Computed values

substitutional Al on the Ni site at the NiAl(110)/Ru(0001) coincidence interface, substituting on the most open Ni site, one antisite atom per 0.93 nm², matched at 8:15 surface cells, rotated by 30°, Ru strained by -0.2% and -2.2% / r2SCAN (remark: not checked against measurements; an idealized interface, with no sites tried inside the Ru) / segregation energy E_seg (zero: solute substituting in bulk NiAl, negative: bound) -1.43 eV